Formula  Space group  System  Functional  Remark  Result
HfSe$_{4}$Zr  -  freestanding sheet, uniaxially strained by +3% along a shortest lattice vector  PBEsol  -  m$_{h}$* (harmonic average over directions) 0.158 mₑ; elastic strain energy 7.118 meV per atom; σ$_{2D}$ (uniaxial, tensile positive) 1.913 N/m
B$_{5}$N$_{6}$Sc  R32, #155  external pressure of 1 GPa  LDA  doubtful  m$_{h}$* (harmonic average over directions) 2.169 mₑ
HgZn3Te4  Cm  -  PBE  -  m$_{h}$* (harmonic average over directions) 0.134 mₑ
H$_{4}$KN$_{2}$Rb  Pm, #6  +1.5% strain along the [100] axis, no transverse cell relaxation  PBEsol  doubtful  m$_{h}$* (harmonic average over directions) 1.502 mₑ
F$_{3}$NaZn  Pnma, #62  -1.5% (001) biaxial strain  PBE  doubtful  m$_{h}$* (harmonic average over directions) 1.644 mₑ
AlGaN$_{2}$  P3m1, #156  +2.4% (0001) biaxial strain  revPBE+D3(BJ)  -  m$_{h}$* (harmonic average over directions) 0.576 mₑ
CdZnTe2  P-4m2  -  PBEsol  -  m$_{h}$* (harmonic average over directions) 0.161 mₑ
AlN$_{2}$Sc  P4/mmm, #123  -  PBE  -  m$_{h}$* (harmonic average over directions) 0.296 mₑ
Bi$_{2}$LiNbO$_{6}$  Pm, #6  -  PBEsol  -  m$_{h}$* (harmonic average over directions) 2.437 mₑ
HfSnS4  P-3m1  at 2 GPa  PBE+D3(BJ)  -  m$_{h}$* (harmonic average over directions) 0.577 mₑ
Cu$_{2}$GaO$_{4}$Sc  P$\bar{3}$m1, #164  -3% (0001) biaxial strain  PBEsol  doubtful  m$_{h}$* (harmonic average over directions) 0.906 mₑ
CaO$_{8}$W$_{2}$Zn  P2, #3  -  PBEsol  doubtful  m$_{h}$* (harmonic average over directions) 2.558 mₑ
zinc-blende AlAs  F-43m  -1.5% uniaxial strain along [111]  PBEsol  -  m$_{h}$* (harmonic average over directions) 0.236 mₑ; elastic strain energy 2.052 meV per atom; uniaxial stress σ (positive in tension) -1.872 GPa
MgO$_{5}$Zn$_{4}$  R3m, #160  +3% (0001) biaxial strain  PBEsol  -  m$_{h}$* (harmonic average over directions) 0.627 mₑ; elastic strain energy 16.39 meV per atom; ⟨σ$_{∥}$⟩ (tension positive) 7.396 GPa
AlLaO$_{6}$SnTi  F$\bar{4}$3m, #216  -  SCAN  doubtful  m$_{h}$* (harmonic average over directions) 0.861 mₑ
CsLiO  P6$_{3}$/mmc, #194  -  PBE  doubtful  m$_{h}$* (harmonic average over directions) 0.863 mₑ
Zr2S3Se  P3m1  -  r²SCAN+rVV10  -  m$_{h}$* (harmonic average over directions) 0.338 mₑ; shear modulus (VRH average) 25.02 GPa; VRH Young's modulus 61.15 GPa; elastic stiffness coefficient c$_{11}$ 135.9 GPa; elastic stiffness coefficient c$_{12}$ 27.77 GPa
AsLi$_{6}$P  P$\bar{6}$m2, #187  biaxially strained by +4.5% in the (10$\bar{1}$0) plane, cell otherwise fixed  optB86b-vdW  -  m$_{h}$* (harmonic average over directions) 0.459 mₑ; elastic strain energy 16.11 meV per atom; ⟨σ$_{∥}$⟩ (tension positive) 3.610 GPa
GeO$_{4}$Si  P6$_{3}$mc, #186  -  LDA+U  doubtful  m$_{h}$* (harmonic average over directions) 1.711 mₑ
YScAl2O6  Imm2  -  PBEsol  -  m$_{h}$* (harmonic average over directions) 1.127 mₑ
Al$_{2}$As$_{3}$Ga  Imm2, #44  +3% (001) biaxial strain  PBEsol  -  m$_{h}$* (harmonic average over directions) 0.152 mₑ; elastic strain energy 13.07 meV per atom; ⟨σ$_{∥}$⟩ (tension positive) 2.959 GPa
InNaO$_{2}$  R$\bar{3}$m, #166  biaxially strained by +2.4% in the (0001) plane, cell otherwise fixed  PBEsol  doubtful  m$_{h}$* (harmonic average over directions) 2.553 mₑ
N$_{8}$Si$_{5}$Sn  Pm, #6  -  SCAN  -  m$_{h}$* (harmonic average over directions) 1.217 mₑ
InGaAlAs3  Cm  -  PBEsol  -  m$_{h}$* (harmonic average over directions) 0.093 mₑ
In$_{3}$N$_{4}$Sc  P3m1, #156  -  r2SCAN  -  m$_{h}$* (harmonic average over directions) 0.377 mₑ; shear modulus (VRH average) 54.10 GPa; VRH Young's modulus 144.1 GPa; elastic stiffness coefficient c$_{11}$ 227.4 GPa; elastic stiffness coefficient c$_{12}$ 116.8 GPa
Ge$_{3}$Si$_{5}$  Cm, #8  uniaxial strain ∥ [100]: +2%  PBEsol  -  m$_{h}$* (harmonic average over directions) 0.166 mₑ; elastic strain energy 3.897 meV per atom; uniaxial stress σ (positive in tension) 3.089 GPa
Mn$_{4}$SeTe$_{3}$  R$\bar{3}$m, #166  -  PBE  -  m$_{h}$* (harmonic average over directions) 0.271 mₑ; maximum spin magnetic moment on a single atom 4.100 μ_B
O$_{6}$Pb$_{2}$SnTi  R3m, #160  uniaxial strain ∥ [0001]: +1.6%  LDA  -  m$_{h}$* (harmonic average over directions) 0.950 mₑ
orthorhombic N$_{2}$SiZn  Pna2$_{1}$, #33  -0.5% (001) biaxial strain  TPSS  -  m$_{h}$* (harmonic average over directions) 1.197 mₑ
O$_{2}$Sn  I4/m, #87  uniaxial strain ∥ [001]: -0.8%  vdW-DF-cx  doubtful  m$_{h}$* (harmonic average over directions) 7.672 mₑ
AlGa$_{3}$O$_{6}$  Cm, #8  shear strain of +2.25% between the [100] and [010] directions  PBE+D3  doubtful: the differences between the cells may be largely numerical noise or rounding  m$_{h}$* (harmonic average over directions) 3.211 mₑ
MgZn4Se3Te2  R3m  -  SCAN  -  m$_{h}$* (harmonic average over directions) 0.274 mₑ